First-principles data

According to DFT (r2SCAN), PrFe₂Ge₂ (praseodymium iron germanide) in I4/mmm has an average spin moment per Fe atom including induced moments of 2.68 μ_B.

According to DFT (r2SCAN), the Zr-Ag-Ga compound Zr₂AgGa₃ in Cm has a plasma frequency ωp of 3.07 eV, an rms Fermi velocity ⟨v_F²⟩^(1/2) of 4.32 ×10⁵ m/s, a bulk resistivity × electron mean free path of 23.2 ×10⁻¹⁶ Ω m², a lowest plasma frequency ωp of 2.49 eV, a maximum plasma energy ħω_p of 3.73 eV and a figure of merit ρλ along the optimal transport axis of 16.3 ×10⁻¹⁶ Ω m².

According to DFT (r2SCAN), the La-Rh-Pt-Zn compound La₂RhPtZn₄ in Amm2 has a ΔHf of -0.68 eV per atom.

At the DFT (r2SCAN) level, the La-Mg-Ni-Ga compound LaMgNiGa₂ in Imm2 shows a Fermi-level density of states of 0.56 per eV per atom.

According to DFT (r2SCAN), Ba3ScTi2O9 in P-3m1 has a modulus of rigidity of 88.5 GPa, an E-modulus of 222 GPa, a transverse contraction ratio of 0.25, a mass per unit volume of 5.76 g/cm3, an inverse volume compressibility of 151 GPa and a universal anisotropy factor AU of 0.02.

At the r2SCAN+rVV10 level, C₈H₂₀Br₄N₂Pb in P2₁/c shows a theoretical lowest direct bandgap of 2.93 eV and a theoretical band gap in the presence of spin-orbit coupling of 2.18 eV.

At the r2SCAN+rVV10 level, the Pd-Pt-Bi compound Pd₂PtBi₄ in C2/m shows an interband part of Im ε(ω) at a photon energy of 0.5 eV of 85, an interband part of Im ε(ω) at a photon energy of 0.75 eV of 71, an interband part of Im ε(ω) at a photon energy of 1 eV of 61, an interband part of Im ε(ω) at a photon energy of 1.25 eV of 41, an interband part of Im ε(ω) at a photon energy of 1.5 eV of 31 and an interband part of Im ε(ω) at a photon energy of 2 eV of 20.

At the r2SCAN+U+rVV10 level, RbAgMn₂Br₈ (rubidium silver manganese bromide) in P-3 shows a local magnetic moment on Ag of -0.37 μ_B and a local magnetic moment on Mn of 4.26 μ_B.

According to DFT (r2SCAN), the Fe-Ni compound Fe₃Ni₂ in R-3m has a logarithmic volume derivative of the magnetic moment of 0.46 and an inverse volume compressibility of 187 GPa. As measured, Fe0.60Ni0.40 (alloy, Fm-3m) has a bulk modulus of 129 GPa (paramagnetic-state modulus).

According to DFT (r2SCAN), the Ti-Rh-Pd compound Ti₆RhPd₅ in Immm has a Vzz(Rh) of -0.36 ×10²¹ V/m² and a Rh-site field-gradient asymmetry parameter of 0.93.

According to DFT (r2SCAN), Na3TmBi2S6 in C2/m has a ΔHf of -1.30 eV per atom.

According to DFT (r2SCAN), Mg7Al3 in C2/m (remark: metallic, and in good metals electrons carry most of the heat) has a bulk modulus divided by modulus of rigidity of 1.70, a P-wave velocity VP of 6.62 km/s, a shear-wave speed cs of 3.80 km/s, a Debye-averaged speed of sound of 4.22 km/s, a Debye temperature of 461 K and a κ_min of 1.1 W m-1 K-1.